With HISS, we obtain for Au occupying a lattice site of Si with additional H near the interface between a film of SiO2 and its Si(001) substrate (3.6 Å into the Si from interface 1) (remark: one site in one model; shallow levels aren't counted) a stable charge with the Fermi level at the VBM of Si of 1 e and a stable charge with the Fermi level at the CBM of Si of -1 e.
Calculations on a Si vacancy near the interface of HfO2/SiO2 on Si (001) (7.2 Å into the Si from interface 1, the upper (001) face of Si against SiO2, at a site bonded to 4 Si) with HISS (remark: one site in one model; shallow levels aren't counted; a nearby site is lower; a lower state of another sort isn't counted; the defect moves or rebonds away from this site) yield a stable charge with the Fermi level at the VBM of Si of 1 e and a stable charge with the Fermi level at the CBM of Si of -2 e.
Calculations on interstitial H near the interface of Si2N2O on Si(001) (2.7 Å into the Si from interface 1, bonded to 1 N at charge +1, bonded to 1 Si at charge -1) with r2SCAN (remark: one site in one model; shallow levels aren't counted; its depth differs with its charge) yield a stable charge with the Fermi level at the VBM of Si of 1 e and a stable charge with the Fermi level at the CBM of Si of -1 e.